Calculated properties

r2SCAN+rVV10 gives tetragonal CsNa2NbS4 [No. 121] a theoretical least direct gap of 2.53 eV.
a learned potential, quasi-harmonic to first order, on a structure that the potential relaxed and DFT didn't gives cubic La3PdBr3 [No. 214] a thermal expansion along c at 300 K by a learned potential of 12.8 10⁻⁶/K.
r2SCAN, of the electrons alone, at long wavelengths gives cubic VRuAs [No. 216] a refractive index of 5.044 and a birefringence of 0.000.
hybrid DFT (HSE06) predicts that rhombohedral HgHfF6 [No. 148] has a theoretical band gap of 5.65 eV.
DFT (r2SCAN) gives orthorhombic B2P2O7F2 [No. 18] a density of 2.27 g/cm³ and a cohesive energy of 5.64 eV/atom.
DFT (r2SCAN) gives LiCaFeAs2 [Cmc21] a mean electron mass of 1.51 m_e.
rev-vdW-DF2 gives orthorhombic TaWS4 [No. 25] an energy of formation of -0.97 eV/atom.
DFT (r2SCAN) gives rhombohedral La2MnPdO6 [No. 148] a largest atomic moment of 2.77 μB, a magnetisation of 0.47 T and a lead of parallel spins over the best other order of 2 meV per magnetic atom.